Relaxed structures from a DFT study of atomic N adsorbed on Si/Ti-terminated Ti5Si3(0001)

They can include metastable forms and reference structures, such as a clean host or a free molecule. Learned potentials proposed many of the starting structures, and made any amorphous part.

A slab (NSi36Ti54, net moment 2 μB), relaxed in rev-vdW-DF2 with the first 48 atoms held:
91
Lattice="12.894 0 0 -6.447 11.1665 0 0 0 22.5" pbc="T T F"
Si 6.447 0.807 6
Si 2.525 1.458 6
Si 10.369 1.458 6
Ti 0 1.858 6
Ti 4.838 2.793 6
Ti 8.056 2.793 6
Si 0 4.529 6
Si 3.922 5.18 6
Si 8.972 5.18 6
Ti 6.447 5.58 6
Ti -1.609 6.515 6
Ti 1.609 6.515 6
Si 6.447 8.251 6
Si -2.525 8.902 6
Si 2.525 8.902 6
Ti 0 9.303 6
Ti -4.838 10.237 6
Ti 4.838 10.237 6
Ti 4.298 0 7.276
Ti 8.596 0 7.276
Ti -2.149 3.722 7.276
Ti 2.149 3.722 7.276
Ti -4.298 7.444 7.276
Ti 4.298 7.444 7.276
Ti 1.609 0.929 8.552
Ti 11.285 0.929 8.552
Ti 6.447 1.864 8.552
Si 3.922 2.264 8.552
Si 8.972 2.264 8.552
Si 0 2.915 8.552
Ti 4.838 4.651 8.552
Ti 8.056 4.651 8.552
Ti 0 5.586 8.552
Si -2.525 5.987 8.552
Si 2.525 5.987 8.552
Si 6.447 6.637 8.552
Ti -1.609 8.373 8.552
Ti 1.609 8.373 8.552
Ti 6.447 9.308 8.552
Si -3.922 9.709 8.552
Si 3.922 9.709 8.552
Si 0 10.36 8.552
Ti 4.298 0 9.829
Ti 8.596 0 9.829
Ti -2.149 3.722 9.829
Ti 2.149 3.722 9.829
Ti -4.298 7.444 9.829
Ti 4.298 7.444 9.829
Si 6.447 0.764 11.108
Si 2.587 1.494 11.088
Si 10.306 1.494 11.088
Ti 0 1.778 11.093
Ti 4.875 2.815 11.078
Ti 8.019 2.814 11.078
Si 0 4.479 11.1
Si 3.885 5.202 11.108
Si 9.009 5.201 11.108
Ti 6.447 5.538 11.078
Ti -1.578 6.534 11.072
Ti 1.577 6.534 11.072
Si 6.447 8.179 11.088
Si -2.569 8.927 11.1
Si 2.568 8.927 11.1
Ti 0 9.266 11.072
Ti -4.908 10.278 11.092
Ti 4.907 10.278 11.093
N 0 0 12.333
Ti -2.131 3.699 12.543
Ti 2.131 3.697 12.543
Ti -4.311 7.471 12.543
Ti 4.311 7.473 12.543
Ti -2.178 11.164 12.543
Ti 2.178 11.162 12.543
Ti 1.52 0.877 13.429
Ti 11.374 0.878 13.429
Ti 6.448 9.412 13.429
Ti 6.448 1.846 13.471
Ti 4.823 4.66 13.47
Ti 8.072 4.66 13.471
Ti 0 5.586 13.468
Ti -1.608 8.373 13.467
Ti 1.609 8.373 13.468
Si -2.502 6 13.64
Si 2.503 5.999 13.637
Si 0 10.334 13.639
Si 3.95 2.281 13.67
Si 8.946 2.28 13.668
Si 0 2.921 13.734
Si 6.447 6.605 13.67
Si -3.915 9.705 13.733
Si 3.917 9.706 13.734
